First-principles data

crystal & space group & case & theory & remark & result & lab value \\
\hline
SrLaAg2Ge2 & P-3m1 & - & r²SCAN & - & density of states within about 0.2 eV of the Fermi energy 0.558 states/eV per atom & - \\
ZrRuZnIn & F-43m & on the lattice of ZrCoZnIn & MS2 & - & density of states within about 0.2 eV of the Fermi energy 0.804 states/eV per atom; average Fermi velocity 3.224 10⁵ m/s & - \\
InCu$_4$Sn & F$\bar{4}$3m & - & HSE & - & density of states within about 0.2 eV of the Fermi energy 0.201 states/eV per atom & - \\
Ti$_6$GaSi & P$\bar{6}$m2 & - & r2SCAN+SOC & - & density of states within about 0.2 eV of the Fermi energy 0.628 states/eV per atom & - \\
CaCu$_2$InS$_4$ & I$\bar{4}$2m & - & r2SCAN+D3(BJ) & - & density of states within about 0.2 eV of the Fermi energy 0.296 states/eV per atom & - \\
Co$_7$In & Fm$\bar{3}$m & fixed Rh$_7$In cell & r2SCAN+rVV10 & - & density of states within about 0.2 eV of the Fermi energy 1.032 states/eV per atom; spin polarisation in the vicinity of the Fermi level -67.77 %; maximum site-projected spin moment 2.045 μ_B & - \\
titanium monosulfide & P6$_3$/mmc & - & vdW-DF3-opt1 & doubtful: the average over energy may be far from the value at the Fermi level itself, and can even change the other way & density of states within about 0.2 eV of the Fermi energy 0.589 states/eV per atom & - \\
Ti2TaSi2 & P4/mbm & - & revTPSS & - & density of states within about 0.2 eV of the Fermi energy 0.426 states/eV per atom & - \\
Ag$_2$Te$_2$Se & C2/m & - & optB88-vdW & - & density of states within about 0.2 eV of the Fermi energy 0.622 states/eV per atom & - \\
L12 CrPt3 & Pm-3m & - & HSE & - & density of states within about 0.2 eV of the Fermi energy 0.998 states/eV per atom; spin polarisation in the vicinity of the Fermi level 45.38 %; maximum site-projected spin moment 3.484 μ_B & ordered moment = 2.22 μB (for Cr, 300 K, ordered alloy) \\
Ti$_2$TaAu & Ama2 & fixed Ti$_2$VAu cell & GGA-PBEsol & doubtful: the average over energy may be far from the value at the Fermi level itself, and can even change the other way & density of states within about 0.2 eV of the Fermi energy 0.627 states/eV per atom & - \\
Hf$_2$GaN & P6$_3$/mmc & +0.5% strain applied along the [1$\bar{1}$00] axis & HISS & - & density of states within about 0.2 eV of the Fermi energy 0.255 states/eV per atom; energy relative to the unstrained structure 0.346 meV/atom; uniaxial stress (tension positive) 1.412 GPa & - \\
TiMoPt$_6$ & P4/mmm & - & GGA-PBEsol & - & density of states within about 0.2 eV of the Fermi energy 0.940 states/eV per atom; spin polarisation in the vicinity of the Fermi level 45.27 %; VRH shear modulus G 111.8 GPa; Young's modulus (Voigt–Reuss–Hill average) 295.3 GPa; elastic modulus C$_{11}$ 378.3 GPa; elastic modulus C$_{12}$ 218.2 GPa & - \\
YAgSi & P6$_3$mc & - & HSEsol & - & density of states within about 0.2 eV of the Fermi energy 0.107 states/eV per atom & - \\
YNi$_4$Sn & Cmmm & fixed YNi$_4$Ge cell & GGA-PBEsol & - & density of states within about 0.2 eV of the Fermi energy 0.651 states/eV per atom & - \\
In4AlAs3Sb2 & R3m & +1.5% biaxial strain in the (0001) plane, other dimensions held & GGA-PBEsol & - & density of states within about 0.2 eV of the Fermi energy 0.044 states/eV per atom; energy relative to the unstrained structure 4.870 meV/atom; mean biaxial stress (tension positive) 1.700 GPa & - \\